* Mo(110) surface with an ethylcyclopentadienyl adlayer, simulation cell of 1.75 nm² in the surface plane: rev-vdW-DF2 (remark: not checked against measurements) E_f per adsorbate at 4.0 nm⁻² (average, referenced to CH4(g) and H2(g)) 5.54 eV
* an adlayer of NH on Al-terminated Al3Ti(110), 1.4 nm² cell: optB88-vdW//rev-vdW-DF2 (remark: not checked against measurements; lies above a mixture of thinner and denser layers in rev-vdW-DF2) E_f per adsorbate at 6.4 nm⁻² (average, referenced to NH3(g) and H2(g)) -0.99 eV, E_f per adsorbate at 8.6 nm⁻² (average, referenced to NH3(g) and H2(g)) -0.94 eV, E_f per adsorbate at 10.7 nm⁻² (average, referenced to NH3(g) and H2(g)) -0.93 eV
* CH3O adlayer on the Si/Ti-terminated C54-TiSi2(131) surface (a < b < c), simulation cell of 1.11 nm² in the surface plane: RPBE//rev-vdW-DF2 (remark: not checked against measurements; at best metastable in rev-vdW-DF2) integral formation energy per adsorbate at 11.8 nm⁻² coverage, vs. CH4(g), H2O(g) and H2(g) 1.61 eV
* SiCl adsorbate layer on Si-terminated PtSi(011), indexed with b < a < c, simulation cell of 1.58 nm² in the surface plane: r²SCAN+rVV10//rev-vdW-DF2 (remark: not checked against measurements; the surface itself rearranges; at best metastable in rev-vdW-DF2) integral formation energy per adsorbate at 10.1 nm⁻² coverage, vs. SiH4(g), HCl(g) and H2(g) -1.00 eV
* CH* adlayer on hexagonal MoSi2(10-11) (Si termination), simulation cell of 1.07 nm² in the surface plane: r²SCAN+rVV10//rev-vdW-DF2 (remark: not checked against measurements; the surface itself rearranges) E_f per adsorbate at 7.5 nm⁻² (average, referenced to CH4(g) and H2(g)) 1.20 eV, E_f per adsorbate at 9.4 nm⁻² (average, referenced to CH4(g) and H2(g)) 1.31 eV, E_f per adsorbate at 12.2 nm⁻² (average, referenced to CH4(g) and H2(g)) 1.54 eV, E_f per adsorbate at 13.1 nm⁻² (average, referenced to CH4(g) and H2(g)) 1.59 eV
* Si-terminated CoSi2(111) with an adlayer of CH, simulation cell of 1.12 nm² in the surface plane: optB88-vdW//rev-vdW-DF2 (remark: not checked against measurements) E_f per adsorbate at 0.9 nm⁻² (average, referenced to CH4(g) and H2(g)) 1.95 eV
* CHC adlayer on the N/Ti-terminated TiN(100) surface, simulation cell of 1.07 nm² in the surface plane: rev-vdW-DF2 (remark: not checked against measurements) E_f per adsorbate at 0.9 nm⁻² (average, referenced to CH4(g) and H2(g)) 4.06 eV, E_f per adsorbate at 3.7 nm⁻² (average, referenced to CH4(g) and H2(g)) 4.19 eV
* NH adsorbed on W(110), simulation cell of 1.14 nm² in the surface plane: rev-vdW-DF2 (remark: the surface itself rearranges; a forced packing, past saturation) E_f per adsorbate at 14.9 nm⁻² (average, referenced to NH3(g) and H2(g)) -1.04 eV, E_f per adsorbate at 15.8 nm⁻² (average, referenced to NH3(g) and H2(g)) -0.83 eV